Computed values

r2SCAN on r2SCAN+rVV10 geometries gives a surface Cu atom (bonded to 9 Cu, and to N of the adsorbate; 0.2 Å above the adsorbate-free surface's top heavy atom) beside intact adsorbed SiH2(NEt2)2 on bare Cu(111) (coverage 0.67 per nm²) a Bader charge of Cu (ground state) of 0.14 e and a Bader charge of Cu (with the core hole, counting its charge) of 0.64 e.
r2SCAN meta-GGA gives P substituting for Mo at the tetragonal MoSi2(110)/N-terminated WC-type TaN(0001) coincidence interface (most compressed Mo site, solute density 1/0.71 nm⁻², coincidence cell 4:9, twist 0.1°, ε(TaN) = 2.8%, 2.5%) (remark: not checked against measurements; an idealized interface, with no sites tried inside the TaN) a segregation energy from a substitutional site in bulk MoSi2 (negative if bound) of -5.22 eV.
harmonic transition-state theory on r2SCAN+rVV10//rev-vdW-DF2 gives the reaction Ir(cod)(Cp)* → Ir(Cp)* + cod* on Ir(211) precovered with 7.7 O per nm² (1.82 nm² cell, cod: 1,5-cyclooctadiene) (remark: the same calculation in rev-vdW-DF2 missed its lab check on clean surfaces' barriers; any barrier to entering the layer is left out; may be too fast, as any rise to the separated fragments isn't counted) a log10 of the reaction probability per collision from the gas (300 °C, if the layer doesn't block it) of 0.0.
DD-r2SCAN gives B on Si's site next to Zr on Si's site in α-quartz SiO2 [P3221] (in its lowest form at each charge) (remark: the supercell may bias an open shell's anisotropy; not checked against measurements) a slope of the formation energy with tensile biaxial strain in the (001) plane (charge 0) of -31 meV/%, a slope of the formation energy with tensile strain under uniaxial stress along [100] (charge 0, minimum over orientations) of -48 meV/% and a slope of the formation energy with tensile strain under uniaxial stress along [100] (charge 0, maximum over orientations) of 45 meV/%.
r2SCAN ΔSCF predicts that a Mo atom (bonded to 1 H at 1.81 Å and 10 Mo at 2.61 to 3.28 Å; bonded to the added H; in the electrode's outer plane) at interstitial H (1.6 Å into the monoclinic HfO2(010) from the electrode's outer plane) in a stack of monoclinic HfO2(010) film with Mo(110) top and bottom electrodes and 5.6 × 10¹⁴ cm⁻² of extra oxygen (remark: atoms' shifts narrowly missed their lab check; one small model of the interface) has a core-level Mo 3d binding-energy shift (relative to the same atom without the defect) of 0.08 eV.
transition-state theory on HSE06-D3(BJ)//r2SCAN+rVV10 gives the reaction O-H* + O-ZrBr3* → (O)2ZrBr2* + HBr (later ligand exchange; following O-H* + ZrBr4 → O-ZrBr3* + HBr; the grafted Zr is bonded to two O and one OH of the surface) on hydroxylated monoclinic ZrO2(-111) surface with a bridging OH density of 4.5 nm⁻² (surface supercell of 1.33 nm²) (remark: r2SCAN+rVV10 missed its lab check on barriers; may be largely strain; the products lie above the transition state; the saddle may be that of another motion) a log10 of the rate constant of crossing the barrier in s⁻¹ (from an intermediate, 100 °C) of -13.3, a log10 of the rate constant of crossing the barrier in s⁻¹ (from an intermediate, 200 °C) of -7.7, a log10 of the rate constant of crossing the barrier in s⁻¹ (from an intermediate, 300 °C) of -4.0 and a log10 of the rate constant of crossing the barrier in s⁻¹ (from an intermediate, 400 °C) of -1.4.
r2SCAN-D4//ωB97X-D3(BJ) gives the gas-phase dissociative ionization e⁻ + SbCl3(OMe2) → SbCl3 + Me2O⁺ + 2 e⁻ (remark: not checked against measurements) a thermochemical threshold energy at 0 K of 9.84 eV.
r2SCAN meta-GGA predicts that the W-C pair (W on Mo's site and interstitial C) in Mo [Im-3m] (108-site supercell, 3.54 Å apart, sharing 2 host neighbours, C beside 6 Mo) has a change in the relaxation volume on pairing of 0.0 Å³, a largest displacement of a host atom of 0.37 Å, a Bader charge of W of -0.16 e, a shortest W-Mo distance of 2.72 Å, a displacement of W off the lattice site of 0.02 Å and a Bader charge of C of -1.49 e.
RPBE ΔSCF on r2SCAN+rVV10 geometries predicts that a Si atom (in ClSi; bonded to Cl, and to 4 Ta of the surface) of reacted SiHCl3 (split into ClSi (on Ta), H (on Ta) and 2 × Cl (on Ta)) on clean Ta(110) (at a coverage of 0.81/nm²) (remark: its lab check passed, but had no case like this; other products may be lower) has a core-level Si 2p3/2 binding energy (from the Fermi level, calibrated to one measured line) of 98.98 eV.
rev-vdW-DF2//r2SCAN+rVV10 predicts that the ligand transfer F* + SiHCl(CH3)2 → Cl* + SiHF(CH3)2, which hands Cl to a top Ga atom (originally bonded to 3 N and 3 F) on GaN(0001) with 75 % F coverage relative to top-layer Ga (cell area 1.40 nm²) (remark: not checked against measurements; other bonds change too; the polar slab has an unscreened field) has a reaction energy (from the most strongly bound state found to the separated products) of 1.15 eV.
HSE06 hybrid DFT gives an O vacancy in the near-interface region of SiO2 on polar-face GaN (6.1 Å into the amorphous SiO2 from interface 1, the Ga face, (0001), of GaN against SiO2, total charge 0, reaction: Si-Si + HF → Si-F + H-Si) (remark: one path at one site in one model; may include a change elsewhere in the stack; not checked against measurements) an energy of the initial state relative to the neutral site alone and HF in the gas of -0.02 eV, an energy of the transition state relative to the neutral site alone and HF in the gas of 1.11 eV and an energy of the final state relative to the neutral site alone and HF in the gas of -2.95 eV.
HSE06 on r2SCAN+rVV10 geometries predicts that O-deficient orthorhombic Pca2_1 Hf0.5Zr0.5O2 with uncompensated vacancies on 1.56% of the O sites (ε_xx = ε_yy = 0% referred to the polar phase's (001) plane, this phase's own lowest-energy orientation, one SQS realization, Hf16Zr16O63) (remark: not checked against measurements) has an energy relative to the polar Pca21 film of 0.0 meV per formula unit.
PBEsol on HSE06 geometries gives the N-F pair (N_O–F_O) in zircon-type hafnium(IV) silicate (charge +1, spin 1/2, about Cs symmetry, nucleus: Hf with 6 O at 2.03 to 2.23 Å, 1 N at 2.28 Å and 1 F at 2.31 Å, 2.28 Å from the atom with the most spin) a net spin on the atom (in its Voronoi cell) of -0.011 electrons.
PBEsol + Landauer transport gives the Σ9 (221) symmetric tilt grain boundary about the [1-10] axis in CsCl-type NiAl with Co in place of Ni (solute concentration per unit boundary area: 4.06 nm⁻²) (remark: the same calculation in r2SCAN missed its lab check on pure metals' clean boundaries; a lower structure may exist; the solute hardly binds there; the solute's site lies off the boundary plane; what a magnetic solute adds depends strongly on the functional; the functionals differ on the solute's moment; may not be converged; its magnetic state is unsure) a specific resistance of one spin channel alone (spin up) of 2.13 fΩ m² and a specific resistance of one spin channel alone (spin down) of 2.13 fΩ m².
r2SCAN ΔSCF on r2SCAN+rVV10 geometries predicts that a Cl atom (bonded to 2 Zn of the surface; Cl-surface Zn 2.20 to 2.52 Å) of the adsorbed product of the step TiCl3* → TiCl2* + Cl* (earlier: TiCl4 dissociates at its bond to Cl) on pristine wurtzite ZnO(10-10) (at a coverage of 0.75/nm²) (remark: not checked against measurements; the product may have lower forms) has a core-level Cl 2p3/2 binding-energy shift (relative to Cl bonded to Ti in gaseous TiCl4) of -2.13 eV, an initial-state part of the Cl 2p3/2 shift (relative to Cl bonded to Ti in gaseous TiCl4) of -0.99 eV and a final-state (screening) part of the Cl 2p3/2 shift (relative to Cl bonded to Ti in gaseous TiCl4) of -1.14 eV.
r2SCAN meta-GGA predicts that a Ga atom (bonded to 4 O at 1.81 to 1.93 Å) in amorphous indium-gallium oxide (3:1 In:Ga) (quenched sample no. 5, free of defects) (remark: such values missed their lab check; a learned potential made the glass; the sign means little, as η is near 1) has a quadrupole coupling C_Q of ⁷¹Ga of 17.5 MHz and a field-gradient asymmetry η of 0.91.
r2SCAN+rVV10 gives the reaction Si(SiH3)4(g) + H* → Si(SiH3)3* + SiH4(g) (exchange with a surface group; the two bonds swap partners) at a surface Ge atom on H-covered Ge(110) (1.36 nm² cell) a zero-point correction to the adsorption energy before reaction of 0.00 eV and a zero-point correction to the reaction energy (from the separated reactants to the separated products) of -0.03 eV.
LAK on r2SCAN geometries gives a Ga atom (bonded to 5 O; 2.74 Å from the defect) at interstitial H (charge -1; as a hydroxyl; nearest metals Ga at 2.3 Å, Ga at 2.5 Å, Ga at 2.5 Å, Ga at 2.6 Å and Ga at 2.7 Å) in amorphous In-Ga-Zn oxide (In:Ga:Zn = 1:4:1) (remark: such values missed their lab check; a learned potential made the glass; it may ionize in a larger cell; metals trap two of the electrons, and in HSE06 such forms are almost never as stable as charge +1) a quadrupole coupling C_Q of ⁷¹Ga of -12.2 MHz.
LAK with a full core hole on r2SCAN geometries gives an O atom (neighbours Zn at 1.99 Å (which has 4 O), Zn at 2.09 Å (4 O), In at 2.16 Å (5 O), In at 2.26 Å (5 O)) in amorphous InGaZnO4 with a low mass density of 5.24 g cm⁻³ (pristine, quenched model 1, 1 eV broadening, energies calibrated against the measured ZnO peak) (remark: such values missed their lab check; a learned potential made the glass) an onset of the O K-edge absorption (where the cross-section reaches 0.25 Mb) of 531.57 eV, a centroid of the O K-edge absorption (over 528 to 548 eV) of 538.38 eV, a peak energy of the O K-edge absorption (1st of 4 peaks) of 534.4 eV, a peak energy of the O K-edge absorption (2nd of 4 peaks) of 539.3 eV, a peak energy of the O K-edge absorption (3rd of 4 peaks) of 543.7 eV and a peak energy of the O K-edge absorption (4th of 4 peaks) of 546.3 eV.
CCSD(T)//ωB97X-D3(BJ) predicts that the gas-phase dissociative ionization e⁻ + TeMe(NiPr2) → Te(NiPr2)⁺ + CH3 + 2 e⁻ (remark: not checked against measurements; a ground state's spin is unsure) has a thermochemical threshold energy at 0 K of 9.09 eV.
HSE06 hybrid DFT gives the vacancy-Zr pair (V_N–Zr_Al) in wurtzite aluminium nitride [P63mc] (charge +1, spin 1/2, about Cs symmetry, nucleus: Zr with 4 N at 2.04 to 2.79 Å, part of the defect and with the most spin) (remark: hardly checked against measurements for such a metal; much of the isotropic part may be the PAW potential's error; the isotropic part is numerically unsure by about 3 MHz; the orbital term is left out, and may be large; the isotropic part lacks core polarization) a principal ⁹¹Zr hyperfine value (smallest in size) of -4.06 MHz, a principal ⁹¹Zr hyperfine value (middle in size) of 25.3 MHz and a principal ⁹¹Zr hyperfine value (largest in size) of 61.7 MHz.
r2SCAN+rVV10 predicts that the band of the symmetric Hf-O stretch of OH bonded to two Hf (mixed with the Hf-O stretch of OH bonded to Hf; one mode per cell) at the reacting site before the step O-H* + HfCl4 → O-HfCl3* + HCl on a-HfO2 with 6.7 surface OH sites per nm² (simulation cell of 1.2 nm²) (remark: one small patch, and a learned potential made the glass) has a mean length of the stretching bonds of 2.113 Å and a Cartesian force constant between the bond's two atoms (along the bond) of 7.9 eV/Å².
HSE06 hybrid DFT gives Mg on In's site next to Mg on In's site in bixbyite In2O3 [Ia-3] (charge -1, spin 1/2, on the In site with 6 O at a mean 2.18 Å and the In site with 6 O at a mean 2.19 Å, about C1 symmetry, nucleus: In with 5 O at 2.11 to 2.20 Å, 2.56 Å from the atom with the most spin) (remark: this charge is never the stable one) a quadrupole coupling eQVzz/h of ¹¹⁵In of 127 MHz, a field-gradient asymmetry η of 0.52, a net spin on the atom (in its Voronoi cell) of -0.003 electrons, a net s spin on the atom (in its PAW sphere) of -0.009 electrons, a net p spin on the atom (in its PAW sphere) of -0.006 electrons and a net d spin on the atom (in its PAW sphere) of 0.008 electrons.
r2SCAN meta-GGA predicts that an In atom (bonded to 6 O; 3.82 Å from the defect) at an O vacancy holding one H (charge +1; as H on metal; the missing O was bonded to 3 In and 1 Ga; nearest metals In at 2.2 Å, In at 2.2 Å, In at 2.2 Å, Ga at 2.3 Å and Ga at 4.0 Å) in amorphous indium-gallium oxide (2:1 In:Ga) (remark: not checked against measurements; a learned potential made the glass; without the cell's charged background, about 0.2 eV higher per unit of positive charge; with the core hole its sign may differ) has an initial-state In 1s binding-energy shift (relative to its element's mean in the defect-free film) of -0.22 eV and an initial-state In 1s binding-energy shift (relative to the same atom without the defect) of 0.06 eV.